First-principles data

Compound, Space group, System, Theory, Atomization energy per atom [eV per atom], measured
frohbergite (FeTe2), -, -, r²SCAN+rVV10, 3.41, "cohesive energy = 3.02 eV per atom (atomization enthalpy at 298 K, from formation enthalpy)"
A15 AuZr3, -, r2SCAN-optimized structure, RPA, 5.60, -
Mo2Hf, "Fd-3m, no. 227", -, r2SCAN, 6.04, -
La2O6S, "C2/c, no. 15", -, r2SCAN, 6.04, -
WTe2, "Pmn2_1, no. 31", -, r2SCAN, 4.29, -
cyanospinel K2CdC4N4, -, -, r²SCAN+rVV10, 4.94, -
GdIr2, Fd-3m, -, r2SCAN, 6.90, -
Sr4V2O21Se6, "Fdd2, no. 43", -, r2SCAN, 4.69, -
Ag2GeS3, "Cmc2_1, no. 36", -, r2SCAN, 3.36, -
A15 V3Ga, Pm-3n, -, r2SCAN, 4.45, -
Fe3P, I-4, -, r2SCAN, 4.61, -
beta-AlLi, "Fd-3m, no. 227", r2SCAN-optimized structure, RPA, 2.55, -
Mn3O4, "I4_1/amd, no. 141", geometry: r2SCAN+U, RPA, 4.51, cohesive energy = 3226.6 kJ/mol (enthalpy of atomisation at 298 K)
CaF2, Fm-3m, -, r2SCAN, 5.51, cohesive energy = 5.36 eV per atom (heats of formation)
C14 Laves phase NbFe2, P63/mmc, -, r2SCAN, 5.27, -
alpha-Co2SiO4, -, -, r2SCAN, 5.54, -
smithsonite (ZnCO3), "R-3c, no. 167", r2SCAN-optimized structure, AFQMC, 5.04, -
L12 Rh3Nb, -, -, r2SCAN, 6.24, -
MnBi2Te4, "R-3m, no. 166", -, r²SCAN+rVV10, 2.99, -
rock salt TaC, "Fm-3m, no. 225", r2SCAN-optimized structure, RPA, 8.31, "cohesive energy = 1635 kJ/mol, or 8.473 eV per atom (B1)"
Cd4As2Br3, "Pa-3, no. 205", -, r2SCAN, 2.19, -
MoF5, "C2/m, no. 12", -, r²SCAN+rVV10, 4.44, -
InAgCs2Cl6 double perovskite, "Fm-3m, no. 225", -, r2SCAN, 3.11, -
Rb2CO3, P21/c, -, r2SCAN, 4.81, -